{"formula": "Sr2NiPd3Sn4", "sg": "P-4m2", "xc": "DFT (r2SCAN)", "reflectance at 450 nm [%]": 49, "reflectance at 550 nm [%]": 59, "reflectance at 633 nm [%]": 65, "reflectance at 650 nm [%]": 66}
{"formula": "ScAgInSn", "sg": "Pmmm", "xc": "DFT (r2SCAN)", "avg. Bader charge (Sc) [e]": 1.43, "avg. Bader charge (Ag) [e]": -0.55, "avg. Bader charge (In) [e]": -0.20, "avg. Bader charge (Sn) [e]": -0.68}